Calculated properties

When CH3O/Ru(10-15) precovered with dmbd at a density of 1.2 nm⁻² (1.69 nm² cell, dmbd: 2,3-dimethylbutadiene) is calculated with rev-vdW-DF2 (remark: this method missed its lab check on clean surfaces), the formation energy (against CH4(g), H2O(g) and H2(g)) is -0.06 eV. We ran RPBE//rev-vdW-DF2 on CHOH(ad) on a Mo(321) slab preloaded with 1.8 acac ligands per nm² (1.67 nm² cell, acac: acetylacetonate) (remark: the same calculation in rev-vdW-DF2 missed its lab check on clean surfaces; the layer has a lower arrangement that the search missed) and found that its formation energy (against CH4(g), H2O(g) and H2(g)) is 1.79 eV. When interstitial H near the interface of pseudomorphic Ge on Si(001) (6.8 Å into the Si from interface 1, bonded to 2 Si at charge +1, bonded to 1 Si at charge -1, Fermi level at the VBM of Ge, against H2 molecules) is calculated with HSE06 (remark: one site in one model; not checked against measurements), the formation energy (charge +1) is 1.84 eV, the formation energy (charge 0) is 1.81 eV and the formation energy (charge -1) is 1.46 eV. When Al(N(CH3)2)2Cp(ads) on aluminum/ruthenium-terminated RuAl(110) is calculated with rev-vdW-DF2 (remark: this method missed its lab check; an adsorbate's ring lies on the surface, and has nearly left its metal), the formation energy (against Al(N(CH3)2)2Cp(g)) is -4.14 eV and the formation energy (against Al(s), CH4(g), NH3(g) and H2(g)) is 5.09 eV. When interstitial H near the interface of SiO2 on relaxed Si0.25Ge0.75(001) (5.7 Å into the amorphous SiO2 from interface 2, bonded to 1 O at charge +1, bonded to 1 Si at charge -1, Fermi level at the VBM of Si0.25Ge0.75, against H2 molecules) is calculated with HISS (remark: one site in one model; its depth differs with its charge; not checked against measurements), the formation energy (charge -1) is 2.16 eV. When a near-interface H interstitial at coherently strained Al0.25Ga0.75As on GaAs(001) (7.0 Å into the GaAs from interface 2, bonded to 1 As + 1 Ga at charge +1, bonded to 1 Ga at charge -1, Fermi level at the VBM of GaAs, against H2 molecules) is calculated with r²SCAN (remark: one site in one model; not checked against measurements), the formation energy (charge +1) is 0.99 eV and the formation energy (charge 0) is 1.94 eV. We ran rev-vdW-DF2 on H adatom on Al/Rh-terminated RhAl(110) pre-dosed with CH2CHCH2 at 3.0 nm⁻² (cell cross-section 1.01 nm^2) (remark: this method missed its lab check on clean surfaces) and found that its formation energy (against H2(g)) is -0.51 eV and its change in adsorption energy from the clean surface (positive if weaker) is -0.02 eV. We ran HSE06 on F interstitial near the amorphous Al2O3/amorphous InGaZn4O7 interface (7.0 Å into the amorphous InGaZn4O7 from interface 1, bonded to 1 In + 1 Zn at charge +1, bonded to 1 In + 1 Zn at charge -1, Fermi level at the VBM of amorphous InGaZn4O7, against F2 molecules) (remark: one site in one model; not checked against measurements) and found that its formation energy (charge +1) is -3.47 eV, its formation energy (charge 0) is -1.80 eV and its formation energy (charge -1) is -0.91 eV. When CCHCH2CHCCHCHC_ads on platinum (111) is calculated with r2SCAN+rVV10//rev-vdW-DF2 (remark: the same calculation in rev-vdW-DF2 missed its lab check), the formation energy (against CH4(g) and H2(g)) is 8.32 eV. We ran optB88-vdW//rev-vdW-DF2 on surface-bound CH2NH2 on silicon-terminated Mo5Si3(110) (remark: the same calculation in rev-vdW-DF2 missed its lab check) and found that its formation energy (against CH4(g), NH3(g) and H2(g)) is 0.28 eV. We ran r2SCAN+rVV10//rev-vdW-DF2 on TiO(CH3CH(CH3)O)3* on N/Ti-terminated TiN(100) (remark: the same calculation in rev-vdW-DF2 missed its lab check) and found that its formation energy (against Ti(s), CH4(g), H2O(g) and H2(g)) is -1.85 eV. We ran optB88-vdW//rev-vdW-DF2 on Al(CH3)2Cl2 adsorbed on Al-terminated Ni2Al3(10-11) (remark: the same calculation in rev-vdW-DF2 missed its lab check) and found that its formation energy (against Al(s), CH4(g), HCl(g) and H2(g)) is -3.71 eV. When COOH_ads on rhodium (100) is calculated with rev-vdW-DF2 (remark: this method missed its lab check), the formation energy (against H2O(g), CH4(g) and H2(g)) is 0.93 eV. We ran optB88-vdW//rev-vdW-DF2 on Al(N(CH3)2)Cp adsorbed on Al-terminated D023-ZrAl3(110) (remark: the same calculation in rev-vdW-DF2 missed its lab check) and found that its formation energy (against Al(s), CH4(g), NH3(g) and H2(g)) is 5.14 eV. When atomic O adsorbed on Si-terminated tetragonal WSi2(112) precovered with 9.6 O per nm² (1.24 nm² cell) is calculated with r2SCAN+rVV10//rev-vdW-DF2 (remark: the same calculation in rev-vdW-DF2 missed its lab check on clean surfaces; the surface itself rearranges; the layer rearranges into a lower form than its reference; the layer has a lower arrangement that the search missed; the search may have missed a lower arrangement of the layer; may include a further rebuilding of the surface), the formation energy (against H2O(g) and H2(g)) is -1.68 eV. When V_Si near the polar-face nitrided SiO2–4H-SiC interface (5.8 Å into the 4H-SiC from interface 1, the Si face, (0001), of 4H-SiC against nitrided SiO2, at a site bonded to 4 C, Fermi level at the VBM of 4H-SiC, against Si) is calculated with r²SCAN (remark: one site in one model; not checked against measurements), the formation energy (charge -1) is 8.21 eV, the formation energy (charge -2) is 10.17 eV and the formation energy (charge -3) is 12.90 eV. We ran rev-vdW-DF2 on Al(CH3)2 on Al/Ni-terminated NiAl(110) with preadsorbed acac (2.4 nm⁻²) (1.64 nm² cell, acac: acetylacetonate) (remark: this method missed its lab check on clean surfaces) and found that its formation energy (against Al(s), CH4(g) and H2(g)) is 0.05 eV. When TiCp2 adsorbed on Si-terminated TiSi(210) (axes b < c < a) is calculated with r2SCAN+rVV10//rev-vdW-DF2 (remark: the same calculation in rev-vdW-DF2 missed its lab check; the surface itself rearranges), the formation energy (against Ti(s), CH4(g) and H2(g)) is 10.24 eV. We ran RPBE//rev-vdW-DF2 on Mo(NH3)P(PF3)2 adsorbed on the Mo/N-terminated (001) surface of β-Mo2N (remark: the same calculation in rev-vdW-DF2 missed its lab check) and found that its formation energy (against Mo(s), HF(g), PH3(g), NH3(g) and H2(g)) is -5.05 eV. When O interstitial near the amorphous HfO2/amorphous InGaZn4O7 interface (host a-InGaZn4O7, depth from interface 2: 4.0 Å, bonded neighbors: 1 O at q = +2, 4 Zn at q = -2, Fermi level: VBM of a-InGaZn4O7, reservoir: O2 molecules) is calculated with HSE06 (remark: one site in one model; not checked against measurements), the formation energy (charge 0) is 1.08 eV, the formation energy (charge -1) is 3.22 eV and the formation energy (charge -2) is 4.68 eV. When the CHCHCCHC adsorbate on a Mo/Si-terminated (110) slab of tetragonal MoSi2 is calculated with r2SCAN+rVV10//rev-vdW-DF2 (remark: the same calculation in rev-vdW-DF2 missed its lab check), the formation energy (against CH4(g) and H2(g)) is 6.03 eV. We ran r²SCAN on the V_O+H complex in a-InSnO with In:Sn = 5:1 (mean over sites, Fermi level at the conduction band minimum, against ½O2 and ½H2) (remark: a learned potential made the glass; not checked against measurements) and found that its formation energy (charge +1) is 2.55 eV. When V_O defect in amorphous In-Ge oxide, In/Ge = 5/1 (mean over sites, EF = E_CBM, vs. ½O2) is calculated with r²SCAN (remark: a learned potential made the glass; not checked against measurements; some of its traps are shallow in r2SCAN, and may ionise in a larger cell; at some sites another trap is over 1 eV lower), the formation energy (charge 0) is 3.24 eV. When an O vacancy near the interface of Al2O3 on In-terminated InP(001) (3.3 Å into the amorphous Al2O3 from interface 2, the lower cation-terminated (001) face of InP against Al2O3, at a site bonded to 3 Al, Fermi level at the VBM of InP, against O2 molecules) is calculated with r²SCAN (remark: one site in one model; a nearby site is lower; a lower state of another sort isn't counted; includes a wider rearrangement of the stack; a lower structure may be missing; not checked against measurements), the formation energy (charge +2) is 4.37 eV.